Simulation summary

| Crystal | Space group | System | Theory | Result | measured |
|---|---|---|---|---|---|
| GaTlZnSe2Te2 | C2 | lattice fixed to that of ZnInGaSe2Te2 | LDA | calculated smallest direct gap 0.251 eV | - |
| Y2Si2O7 | P21/m | +1% biaxial strain in the (010) plane, other dimensions held | HSE | calculated smallest direct gap 7.096 eV | - |
| Ga5P2As2Sb | C2 | - | HSE | calculated smallest direct gap 1.685 eV | - |
| chalcopyrite CuGaS2 | I-42d | -1% uniaxial strain along [110] | SCAN0 | calculated smallest direct gap 3.105 eV | unstrained CuGaS2 (chalcopyrite, I-42d): band gap = 2.49 eV (direct) |
| HgZnCuBSe4 | I-4 | -0.5% strain applied along the [100] axis | HSE | calculated smallest direct gap 1.332 eV; hole mass (harmonic mean over directions) 0.280 m_e | - |
| SnPb5O8 | P-1 | - | HSE | calculated smallest direct gap 3.719 eV; median energy of the optical transitions 6.530 eV | - |
| CIn4Cl6O | R3m | P = 1 GPa | evGW0@PBEsol | calculated smallest direct gap 3.383 eV | - |
| C26H10F4S4 | P21/c | P = 1.5 GPa | RS-DDH | calculated smallest direct gap 3.362 eV | - |
| Rb3Cs3Cd6AsP5 | P31m | -2.25% uniaxial strain along [1-100], other dimensions held | HSE | calculated smallest direct gap 0.841 eV; energy relative to the unstrained cell 5.000 meV/atom; uniaxial stress, positive in tension -2.003 GPa | - |
| fergusonite NbYO4 | - | - | HSE | calculated smallest direct gap 5.380 eV | optical gap = 4.1 eV (absorbance spectrum) |
| Al5P2As2Sb | R3m | - | LDA | calculated smallest direct gap 0.783 eV | - |
| GaBP2 | R3m | on the lattice of GaBAs2 | HSE | calculated smallest direct gap 1.576 eV | - |
| Al2In3PSb4 | C2 | - | HSE | calculated smallest direct gap 1.097 eV; median energy of the optical transitions 3.793 eV | - |
| SrPbSbBr | R3m | - | rev-vdW-DF2 | calculated smallest direct gap 1.161 eV | - |
| HgZn3Mg6S2Te8 | Cm | +2% (100) biaxial strain, out-of-plane dimension fixed | DD-r2SCANH+SOC | calculated smallest direct gap 1.752 eV | - |
| LaBiCu2O4 | P-3m1 | on the lattice of LaYCu2O4 | HSE | calculated smallest direct gap 3.417 eV; shear modulus (Hill average) 19.40 GPa; Young's modulus (Hill average) 55.58 GPa; elastic constant C11 184.1 GPa; elastic constant C12 98.32 GPa; elastic constant C13 109.9 GPa | - |
| C12H24N2S2 | P-1 | - | evGW0@r2SCAN | calculated smallest direct gap 4.978 eV | - |
| RbSeO2F | P21/m | - | r²SCAN | calculated smallest direct gap 3.839 eV | - |
| NbLu2LiO6 | P21/c | +1.6% (010) biaxial strain, out-of-plane dimension fixed | GGA-PBEsol | calculated smallest direct gap 3.586 eV | - |
| C14H16Cl2N2O6 | P-1 | P = 2 GPa | HSE06+D3(BJ) | calculated smallest direct gap 2.448 eV | - |
| ordered Hg0.75Cd0.25S | P-43m | - | TASK | calculated smallest direct gap 0.829 eV | - |
| AlCuSSe | I212121 | ε_biax = +3% in the (010) plane | HSEsol | calculated smallest direct gap 2.442 eV | - |
| C11H7N | P21 | +2.25% biaxial strain in the (001) plane, other dimensions held | r2SCAN50 | calculated smallest direct gap 5.856 eV | - |
| InLi2AgF6 | R3 | lattice fixed to that of NaLi2InF6 | GGA-PBEsol | calculated smallest direct gap 1.881 eV | - |